## InGaZnO4 (amorphous, quench rate = 270 K/ps), Ga atom (bonded to 4 O; to 5 O without the defect; 3.95 Å from the defect) at an O vacancy holding one H (charge -1; as H on metal; the missing O was bonded to 2 In and 2 Ga; nearest metals Ga at 2.1 Å, In at 2.4 Å, Ga at 2.4 Å, In at 2.8 Å and In at 3.2 Å)
HSE06 on r²SCAN geometries results
remark: such values missed their lab check; a learned potential made the glass; it may ionize in a larger cell; metals trap two of the electrons, and in HSE06 such forms are almost never as stable as charge +1; includes a lasting rearrangement of the glass; the sign means little, as η is near 1
gallium-71 quadrupolar coupling C_Q: 20.4 MHz